When Ca6ZrS8 (Fm-3m) is calculated with DFT (PBEsol), the bulk modulus K is 55 GPa.
We ran vdW-DF-C09 on Hf2SnS3Se3 (No. 156) (+1.5% (0001) biaxial strain) and found that its calculated band-gap energy is 0.33 eV.